First-principles data

BiInSe3, nanosheet / DFT (PBE) / E_vac − E_CBM 6.0 eV
Sc2Se2Te, nanosheet, fixed Ga2Se2Te cell / r2SCAN meta-GGA / E_vac − E_CBM 4.7 eV
TlGaTe2, nanosheet, -1.5% in-plane uniaxial strain perpendicular to the shortest lattice vector / HSE06@PBE (remark: doubtful) / E_vac − E_CBM 3.8 eV
ordered Mo0.25W0.75S0.5Se1.5, nanosheet, under an in-plane biaxial strain of +2% / r2SCAN+rVV10 (remark: doubtful) / E_vac − E_CBM 4.3 eV
TiSnS4, nanosheet / RPBE / E_vac − E_CBM 6.2 eV
ordered Bi2S1.5Te1.5, nanosheet, +3% in-plane uniaxial strain perpendicular to the shortest lattice vector / DFT (PBEsol) (remark: doubtful) / E_vac − E_CBM 4.5 eV
GeBiSbS4, nanosheet / DFT-LDA (remark: doubtful) / E_vac − E_CBM 5.0 eV
AsSbSTe2, sheet / PW91 / E_vac − E_CBM 4.2 eV
SnGeS2, sheet / HSE06@PBE / E_vac − E_CBM 3.6 eV
GeSSe, sheet, +4% biaxial strain in its plane / HSE06 hybrid DFT (remark: doubtful) / E_vac − E_CBM 6.0 eV
ordered W0.5Mo0.5O3, nanosheet, under an in-plane biaxial strain of +1.5% / DFT-LDA (remark: doubtful) / E_vac − E_CBM 7.4 eV
Sn2ZrPtS4Se4, sheet / DFT (PBEsol) / E_vac − E_CBM 5.3 eV
MoSeTe, nanosheet, under an in-plane biaxial strain of +1% / HSE06 hybrid DFT (remark: doubtful) / E_vac − E_CBM 4.3 eV
CrGeTe3, nanosheet, fixed CrSiTe3 cell / DFT-LDA / E_vac − E_CBM 4.9 eV
BaGeO2, sheet / DFT (PBE) / E_vac − E_CBM 0.9 eV
ordered Al0.5In0.25Ga0.25Te0.25Se0.75, nanosheet, under an in-plane biaxial strain of -1% / DFT-LDA (remark: doubtful) / E_vac − E_CBM 4.1 eV
SnSe2, sheet / rev-vdW-DF2 / E_vac − E_CBM 5.5 eV
SnBiSbTe4, nanosheet / DFT (PBE) / E_vac − E_CBM 4.4 eV
GeBiSbTe4, nanosheet / MS2 (remark: doubtful) / E_vac − E_CBM 4.7 eV
ordered WS1.5Se0.5, nanosheet, uniaxial strain of +0.5% parallel to the shortest primitive vector / PW91 (remark: doubtful) / E_vac − E_CBM 3.6 eV
ordered MoS0.5Se1.5, nanosheet, uniaxial strain of +4% parallel to the shortest primitive vector / r2SCAN meta-GGA (remark: doubtful) / E_vac − E_CBM 4.1 eV
Sb2STe2, nanosheet, under an in-plane biaxial strain of +1.5% / LAK (remark: doubtful: the k-points may have missed a band edge, or a crossing of bands) / E_vac − E_CBM 5.2 eV
ordered SiNCl0.75Br0.25, nanosheet / DFT (PBEsol) (remark: doubtful) / E_vac − E_CBM 3.7 eV
Ge2Sb2S5, nanosheet / HSE06 hybrid DFT / E_vac − E_CBM 4.8 eV